First-principles data

monoclinic hafnium dioxide (P2₁/c), Sn-C pair (Sn_Hf–C_O), on the O site with 3 Hf neighbours at a mean 2.08 Å, net spin 1 μB at charge +1 and 2 μB at charge 0 by DD-r2SCAN (remark: one charge is never the lowest (negative U); the spin is unsure) → E(1+/0) - E_VBM 3.36 eV, E_CBM - E(1+/0) 3.22 eV
non-crystalline In-Zn oxide of metal composition In:Zn = 2:1, Zn atom (bonded to 4 O; 3.70 Å from the defect) at interstitial H (charge -1; as H on metal; nearest metals Zn at 1.7 Å, In at 1.9 Å, In at 2.7 Å, In at 3.1 Å and In at 3.2 Å) by r2SCAN meta-GGA (remark: such values missed their lab check; a learned potential made the glass; usually not the lowest form at this charge) → ⁶⁷Zn NQCC (C_Q) -11.4 MHz, EFG asymmetry parameter η 0.77
wurtzite GaN (P63mc), Al on Ga's site next to interstitial N, charge +1, Cs symmetry, atom: the defect's N, with 1 N, 1 Al and 1 Ga as neighbours by r2SCAN meta-GGA → highest local vibrational mode (LVM) frequency with only this atom allowed to move 1108 cm^-1, second-highest vibrational wavenumber from the single-atom partial Hessian (all other atoms frozen) 598 cm^-1, Einstein wavenumber along the softest principal axis (all other atoms fixed) 284 cm^-1
one Br atom on an unsupported monolayer of h-BN perforated by a six-atom, one-ring pore with 6 singly H-capped rim atoms by HSE06-D3(BJ) on r2SCAN+rVV10 geometries (remark: r2SCAN+rVV10 missed the one such barrier measured; the atom probably desorbs more easily than it passes; partly strain, at r2SCAN+rVV10's lattice constant) → energy barrier for passing through the sheet from the landing site 1.56 eV
TaBr₅* → TaBr₄* + Br* on Si-terminated TaSi₂(101̄2) with 11.8 Si/nm² preadsorbed, 1.53 nm² cell by RPBE//rev-vdW-DF2 (remark: the clean surface was searched harder than the layer; the top lies below the separated reactants or products) → coverage-induced shift of the transition-state energy from its clean-surface value, both relative to the gas phase -0.07 eV
wurtzite aluminum nitride (P6₃mc), Ca-C pair (Ca_Al–C_N), charge +1, spin 1/2, about Cs symmetry, nucleus: C with 3 Al at 1.97 to 1.98 Å and 1 Ca at 2.31 Å, part of the defect, 3.75 Å from the atom with the most spin by r2SCAN on HSE06 geometries (remark: this charge is never the stable one; in a test radical the isotropic part was over 25% off the all-electron value) → ¹³C isotropic hyperfine parameter a_iso -2.54 MHz, anisotropic ¹³C HFC A_aniso (A∥ = A_iso + 2A_aniso) -34.3 MHz
Mo on the Al site at the (112)[11̄0] symmetric tilt grain boundary in θ-CuAl₂, one solute atom per 0.83 nm² by DFT (PBEsol) (remark: not checked against measurements; the fracture surfaces are metastable) → Rice-Wang change in cleavage work per impurity atom (negative when embrittling), impurity at its minimum-energy site on either cleaved surface 0.25 eV
clean (1̄11) surface of ZrO₂ in the monoclinic phase, band of the antisymmetric C-H stretch of CH3 bonded to Si (6 modes per cell) at the reacting site after the step SiMe3(NMe2) → SiMe3* + NMe2*, 1.3 nm² cell by r2SCAN+rVV10 (remark: not checked against measurements; the product may have lower forms) → infrared intensity I_⊥ (per cell, field perpendicular to the surface plane) 24 km/mol